HISS run on cubic Ba2LaAuO6 (#225) finished: calculated minimum direct energy gap = 4.395 eV